Simulation summary

Compound, Space group, Case, Functional, Remark, Result
BiO2, C2/c, (110) surface, r2SCAN+rVV10, may be polar, E_surf 1.27 J m⁻²
Be₃Sn₂P₄Se, I4̄m2, -, DFT-r2SCAN, -, mean atomic volume 19.5 Å^3/atom
ordered Hf₀.₂₅Zr₀.₇₅O₂, P1, -, Boltzmann equation in the hybrid HSE06, -, "relative coherence contribution to the lattice thermal conductivity at 300 K (BTE, HSE06) 6.00 %; κ_L,max/κ_L,min at 300 K (HSE06, BTE) 1.17; HSE06-BTE phonon thermal conductivity at 300 K, minimised over all directions 7.54 W/m·K; avg. phonon linewidth/frequency (300 K, BTE, HSE06) 1.90 %; average lattice thermal conductivity at 300 K from the Boltzmann transport equation (HSE06) 8.07 W/m·K; average lattice thermal conductivity at 300 K for a grain size of 20 nm (HSE06) 3.5 W/m·K"
TiNb₂Cu, P4/nmm, -, anisotropic Eliashberg theory in r2SCAN, -, "anisotropic Eliashberg Tc with the r2SCAN functional (incl. SOC correction, if any) 10.9 K"
RbNi₂P₂, Cmcm, -, DFT-r2SCAN, -, shear modulus 26 GPa; modulus of elasticity in tension 66 GPa
Ca₂Y₆SbSe₇, P6₃/mmc, -, "r2SCAN, from the optical spectrum", -, intraband plasma frequency 3.08 eV
MgAl₂BiSbTe, P3m1, -, r2SCAN+rVV10, -, bulk modulus 47 GPa
BaFe₂Sb₂, I4/mmm, "double counting: fixed, bands: r2scan, kelvin: 600", r2SCAN+DMFT at 600 K with a fixed double counting, -, resistivity change with the assumed scattering rate scaled by 0.1 1 %; thermoelectric power factor S²σ of the paramagnetic phase at 600 K from DMFT 1.3 μW/(cm K²); κ_e(600 K) from paramagnetic DMFT 4.2 W/m·K
MgCdSi₂P₄, Pc, -, HSEsol, -, formation energy per atom -0.38 eV atom⁻¹
NaInSe₂, R3̄m, -, G₀W₀@r2SCAN, -, minimum direct gap from r²SCAN-based G₀W₀ 2.54 eV; difference between the direct and fundamental band gaps (G0W0 from r2SCAN) 0.27 eV
VBO₄, I4̄, -, DFT-PBEsol, -, density 2.32 g/cm^3
SnTa₂O₆, P3̄1m, -, r2SCAN+rVV10, -, density 7.66 g/cm^3; E_hull (compound itself excluded from the hull) 104 meV per atom; E_coh 6.78 eV atom⁻¹
Ti₂SiN, P6₃/mmc, -, DFT-PBEsol, -, intrinsic resistivity at 300 K 11.9 μΩ-cm
KCuCdTe₂, Pnma, temperature: 300, Boltzmann equation in r2SCAN, -, mean relative phonon linewidth at 300 K (r2SCAN) 11.8 %
W₄Re₂C₅, R3m, start: PBEsol, G₀W₀@PBEsol, -, PBEsol+G0W0 quasiparticle lifetime of electrons 2 eV above the Fermi level 9.6 fs; hot-electron inelastic scattering length at 2 eV by G0W0 starting from PBEsol 4.9 nm; quasihole lifetime at 2 eV from one-shot GW on top of PBEsol 11.3 fs; inelastic mean free path λ_h for holes at 2 eV from one-shot GW with a PBEsol starting point 2.8 nm; hot-electron inelastic scattering length at 5 eV by G0W0 starting from PBEsol 0.9 nm
Ga₇Te₁₀, R32, -, DFT-HSE06, -, calculated band gap 1.59 eV